According to HSE06 on r²SCAN+rVV10 geometries, the polar Pca2₁ phase of ZrO2 with 3.12 cat.% Co and compensating vacancies on 1.56% of O sites (at zero stress, one Zr31CoO63 SQS realization, spatially uniform switching, roles of polar and spacer layers exchanged) has a calculated band-gap energy (at the transition state) of 4.41 eV.
At the LAK + Boltzmann transport with a constant relaxation time level, La4Al5Br2 (lanthanum aluminum bromide) (Cmmm, #65) (r²SCAN meta-GGA geometry, axes labelled b, a, c from longest to shortest) (remark: the same calculation in r2SCAN missed its lab check on Hall coefficients for a constant mean free path; so anisotropic that a polycrystal's value can lie far from the mean) shows a 295 K ordinary Hall coeff. (low field, B along a, − for electrons, + for holes) of -16.3 ×10⁻¹⁰ m³/C, an ordinary low-field Hall coefficient R_H for B ∥ b at 295 K (negative for electrons) of -14.7 ×10⁻¹⁰ m³/C, an initial slope dρ_H/dB of the ordinary Hall resistivity at 295 K for B ∥ c (negative if electron-like) of -10.9 ×10⁻¹⁰ m³/C and an ordinary R_H at 295 K (low-field limit, directional average, negative if electron-like) of -14.0 ×10⁻¹⁰ m³/C.
At the ωB97M-V//ωB97X-D3(BJ) level, gaseous Co(NH2)2 (name: diamidocobalt) (remark: not checked against measurements) shows an AIE of 8.14 eV, an adiabatic electron affinity EA_ad of 0.98 eV and an anion vertical electron detachment energy (VEDE) of 1.15 eV.
According to r²SCAN+rVV10, one NH3 molecule in sp²-hybridized amorphous BN (guest at the saddle point in one glass model's migration bottleneck, inside a ring with 6 B and 6 N members, centred 1.88 Å from the nearest atom before gas insertion, tightest contact H to N 1.82 Å) (remark: the glass is a bond-switching model; for the intact gas, which may also react with the glass; a lower path may be missing) has a 7th highest harmonic frequency of the guest (host atoms fixed) of 760 cm^-1, a 8th highest harmonic frequency of the guest (host atoms fixed) of 680 cm^-1, a 9th highest harmonic frequency of the guest (host atoms fixed) of 540 cm^-1, a 10th highest harmonic frequency of the guest (host atoms fixed) of 410 cm^-1 and a 11th highest harmonic frequency of the guest (host atoms fixed) of 370 cm^-1.
At the B2GP-PLYP-D3(BJ)//ωB97X-D3(BJ) level, the gas-phase dissociative ionization e⁻ + AlCl(NCO) → Al(NCO) + Cl⁺ + 2 e⁻ (remark: not checked against measurements) shows a thermochemical threshold at 0 K of 15.95 eV.
According to ωB97M-V without VV10//ωB97X-D3(BJ), gaseous V(O)H3 (name: trihydridooxovanadium) has a dipole moment of 1.88 D.
At the DFT-PBEsol level, BaIr2Si2 (barium iridium silicide) (P21/c, #14) (crystal structure from r²SCAN, cell edges b, c, a in order of increasing length) shows a v_F (Fermi-surface average) of 3.70 ×10⁵ m/s.
At the DFT-r2SCAN level, YNi2Ge2 (yttrium nickel germanide) (I4/mmm, #139) (remark: not checked against measurements) shows a percentage Ge p character of the projected density of states at the Fermi level of 21 %.
At the r²SCAN+rVV10 level, the reaction Si-O + HF → Si-F + H-O of one molecule with one Si-O bond in H-free amorphous silicon oxycarbide with 9 at.% C (Si42C10O64 model) (one bond chosen as representative, 1.6 Å long, coordination 3 O + 1 C at the attacked Si and 2 Si at the leaving O, angle at that O 131°) (remark: the glass is a bond-switching model; the attacked bond doesn't fully break; a higher saddle may lie on the way) shows a transition-state ΔZPE with respect to the free molecule and the bare glass of 0.06 eV.
At the ωB97M-V/C-PCM//B3LYP-D4 level, the reaction H3PO4 + Si(OH)(SiH3)3 → Si(OH)(SiH3)2(OP(O)(OH)2) + SiH4 in aqueous solution (1 M undissociated species in pure water, implicit solvent only) (remark: checked against only a few measurements) shows a Δ_rG(25 °C) of -98.6 kJ mol⁻¹.
At the DFT-PBEsol level, the band of the symmetric N-H stretch of weakly hydrogen-bonded NH2 bonded to Si (one mode per cell) on amorphous Si3N4 with 4.3 NH2/nm² and 4.3 NH/nm² (simulation cell of 1.2 nm²) (remark: not checked against measurements; one small patch, and a learned potential made the glass; rough, from few k-points) shows an in-plane infrared intensity I_x + I_y per cell of 95 km/mol.
At the B2GP-PLYP-D3(BJ)//ωB97X-D3(BJ) level, the gas-phase dissociative electron attachment e⁻ + CrO2H(OiPr) → CrO2H⁻ + OiPr (remark: not checked against measurements; the double hybrid and the other functionals disagree) shows a thermochemical threshold at 0 K of 2.17 eV.
According to B2GP-PLYP-D3(BJ)//ωB97X-D3(BJ), the gas-phase dissociation BEt2 → BEt + C2H5 (remark: not checked against measurements) has a bond cleavage energy at 0 K of 3.11 eV.
At the r²SCAN on r²SCAN+rVV10 geometries level, a C atom (bonded to H, N and C; one of 2 alike) of intact adsorbed pyridine on adsorbate-free CoSi2(111) cut to expose an intact Si-Co-Si sandwich layer (coverage 0.91 × 10¹⁴ cm⁻²) shows a Bader charge on C in the ground state of 0.46 e, a final-state Bader charge of C, including the core-hole charge of -0.76 e and an extra electrons in the adsorbate's Bader volumes with the core hole relative to the ground state (overestimate of charge transfer) of 0.93.
According to optB88-vdW//rev-vdW-DF2, *N(CH3)3 → *CH3N(CH2)CH3 + *H on the Al/Sc-terminated Al3Sc(111) facet (remark: the same calculation in rev-vdW-DF2 missed its lab check) has a forward activation barrier from the adsorbed reactant of 1.29 eV and a TS energy vs. gas-phase reactant of 0.20 eV.
At the DFT-PBEsol level, Cl diffusion along the Σ3 (111)[1-10] symmetric tilt grain boundary in bcc Mo (remark: the same calculation in r2SCAN missed its lab check) shows a segregation energy from the energetically most favorable site in bulk molybdenum (negative if exothermic) of -1.72 eV.
According to LAK on r²SCAN geometries, SnO2 (P42/mnm) with Ta on 4.17% of the Sn sites (1.1×10²¹ cm⁻³) (periodic array of neutral dopants, at the undoped r2SCAN lattice, no spin-orbit coupling) (remark: the same calculation in HSE06 missed its lab check) has an electron conductivity effective mass of 0.427 m_0 and an unscreened Drude plasma energy of 1.93 eV.
According to DFT-PBEsol, H incorporated on the N sublattice in wurtzite indium(III) nitride (P63mc, #186) (net charge +2 e) has a H–In interatomic distance (3 closest In neighbours) of 2.26 Å and a H–In distance (4th nearest In atom) of 2.64 Å.
According to rev-vdW-DF2, SiHI2 adsorbed on Si-terminated C54-TiSi2(111) has a d(I_ads–Si_surf), shortest of 2.99 Å, a d(Si_ads–Ti_surf), shortest of 2.56 Å, a d_min(Si_ads-Si_surf) of 2.77 Å, a longest I-Si bond length in the adsorbate of 2.64 Å and an intra-adsorbate Si–H bond length of 1.50 Å.
At the RPBE on rescaled rev-vdW-DF2 geometries level, the Al-terminated Al3Ti(110) surface with one Al atom at 5.4 Å depth replaced by B (remark: the same calculation in rev-vdW-DF2 missed its lab check on pure metals) shows a substitutional impurity formation energy (μ_B set by gaseous BH3 minus 3/2 H2, μ_Al by bulk solid Al) of 1.22 eV.
According to harmonic transition-state theory on optB88-vdW//rev-vdW-DF2, the reaction CHCHCHCHC* + O* → CCHCHCHC* + OH* on the Ru(10-15) surface (remark: the same calculation in rev-vdW-DF2 missed its lab check on barriers) has a 200 °C forward rate constant per site at unit coverages, log10(k/s⁻¹) of -1.9, a 300 °C forward rate constant per site at unit coverages, log10(k/s⁻¹) of 0.7, a 400 °C forward rate constant per site at unit coverages, log10(k/s⁻¹) of 2.5 and a log10 of the reverse rate coefficient in s⁻¹ per surface site at 300 °C, for unit coverages of the reacting species of -2.7.
According to B3LYP-D4/C-PCM, the fourth intermediate in the aqueous cleavage of the Si-N bond of Si(NH2)F2-NH2 (a cluster model of silicon nitride) by F⁻ (3 further explicit waters, etchant at 1 mol/L, associative path; at this point: adduct) has a d(Si–N) for the bond to the leaving group of 2.001 Å, a length of the new Si-O bond of 1.760 Å and an entering group–reaction centre–leaving group bond angle of 90 degrees.
At the HSE06-D3(BJ)//r²SCAN+rVV10 level, the ligand transfer F* + Hhfac → hfac* + HF, which hands hfac to a top Al atom (originally bonded to 5 F) on amorphous-phase AlF3 (cell area 1.39 nm²) (remark: not checked against measurements; one site of one small amorphous model) shows a reactant adsorption energy before reaction (negative means binding) of -1.55 eV, a final-state energy before desorption, relative to the separated reactants of 0.05 eV and a reaction energy from the separated reactants to the separated products, in the surface's lowest form found of -0.31 eV.
At the r²SCAN + SOC + a Boltzmann size-effect model level, B20 AlPd (orientation-averaged, single crystal, diffuse surface scattering (p = 0)) (remark: not checked against measurements; its bulk resistivity comes from a calculation that missed its lab check; leaves out conduction by topological surface states) shows a thin-film resistivity at 295 K and 5 nm thickness of 30.9 μΩ·cm, a thin-film resistivity at 295 K and 10 nm thickness of 22.6 μΩ·cm, a thin-film resistivity at 295 K and 20 nm thickness of 18.0 μΩ·cm and a thin-film resistivity at 295 K and 50 nm thickness of 15.1 μΩ·cm.
At the CCSD(T)//PBE0-D3(BJ) level, the gas-phase reaction AlH2(NMe2) → AlH(NMe2) + H (remark: not checked against measurements) shows a bond dissociation energy at 298 K (as an enthalpy) of 360.0 kJ mol⁻¹.
According to scalar-relativistic MP2, a free pair of neutral zinc and antimony atoms (lowest-energy spin-unrestricted solution found) (remark: unlike r2SCAN's) has an excess of α over β electrons at an interatomic distance of 2.2 Å of 3.
According to DLPNO-CCSD(T)/CBS//B3LYP-D4 plus ωB97M-V/SMD solvation with no outer waters, the aqueous equilibrium [Zn(H2O)6]²⁺ + CN⁻ ⇌ [Zn(CN)(H2O)5]⁺ + H2O (ligand, in any protonation state: cyanide) (remark: the same calculation in ωB97M-V/SMD missed its lab check; the method's mean absolute error on like measurements is 9.5 log units) has a log10 of the association constant at 25 °C of 11.2.
At the transition-state theory on optB88-vdW//r²SCAN+rVV10 level, WCl5 adsorbed on a full inhibitor layer of (dimethylamino)trimethylsilane (bound by SiMe3(NMe2) + H* → SiC3H9* + C2H7N; 2.7 per nm²), less one molecule per cell, on amorphous Al2O3 with 7.2 OH per nm² (1.11 nm² cell, gas at 10 Pa) (remark: not checked against measurements; one patch of a glass that a learned potential made; the slab has a lower form; with estimated vibrations) shows a log10 θ_mol,eq (fractional, non-reactive) at 400 °C of -2.7.
At the r²SCAN-D4//ωB97X-D3(BJ) level, the gas-phase dissociation BN → N + B (parent molecule: boron mononitride) (remark: not checked against measurements) shows a bond cleavage energy at 0 K of 4.79 eV.
At the r²SCAN+rVV10 level, wurtzite AlN doped with 16.7% Lu on the cation sites ((0001) film, -1% epitaxial strain, one Al40Lu8N48 SQS supercell) shows a V/N_cation of 22.21 Å^3, a c-to-a ratio of 1.603, an average internal parameter u of 0.3828 and a mean in-plane stress (tensile positive) of -3.9 GPa.
At the ωB97X-D3(BJ) level, gaseous La(NH2)3 (name: triamidolanthanum) shows a central atom–ligand distance d(La–N) of 2.316 Å and an angle subtended at La by two N atoms of 120 degrees.
At the r²SCAN-D4//ωB97X-D3(BJ) level, the gas-phase dissociative electron attachment e⁻ + WCl2(OH) → WCl2 + OH⁻ (remark: not checked against measurements; a ground state's spin is unsure) shows a thermochemical threshold at 0 K of 3.23 eV.